N6 Sc8 Zr7 (R-3m) by r2SCAN, from the Fermi surface -> mean plasma frequency 2.54 eV
Ir2CuP2Br (I4/mmm) by r2SCAN meta-GGA -> B0 115 GPa
Ge2 K2 O7 Zr1 (C2/c) by HSE06 hybrid DFT -> calculated smallest valence-to-conduction band separation at the same k-point 6.02 eV
Al6 Be8 Ge2 Mg3 N16 (C2/m) by HSE06 with spin-orbit coupling where it matters, over all directions -> me* 0.37 mₑ
pyrochlore Y2Ge2O7(110) by DFT (PBEsol) (remark: may be polar) -> E_surf 1.6 J m-2
Hf7 N18 Ta5 (P3) by r2SCAN meta-GGA -> volumetric mass density 10.97 g/cm3, energy relative to competing phases 97 meV per atom, cohesive energy (E_coh) 7.18 eV/atom, DOS(EF) 0.36 per eV per atom
Fe2Ag3B (P-3m1) by r2SCAN meta-GGA (remark: the magnetic order is undecided) -> maximum atomic magnetic moment μ_max 2.26 μB, magnetization 0.63 T, unsigned degree of spin polarisation at EF 56 %, energy of the lowest non-ferromagnetic order relative to the ferromagnetic state 1 meV per magnetic atom
Bi2In3O5F5 (P-1) by r2SCAN meta-GGA -> calculated band gap Eg 2.6 eV